Calculated properties

DFT-r2SCAN predicts that the (20-25) face of LaY2B6 [#166] has a surface formation energy of 1.6 J/m2.
r²SCAN, with the LDA for the positron predicts that cubic antiperovskite Mg3AsN (vacancy: N) has a defect-free positron lifetime τ_bulk of 165 ps and a positron weight inside a 2 Å radius of the nitrogen vacancy centre of 11 %.
DFT-r2SCAN gives Nb4WSb4O19 [#9] a bulk modulus B0 of 68 GPa.
DFT-r2SCAN gives GaVO4 (gallium vanadate) [#12] a net magnetization of 0.0 μ_B/atom.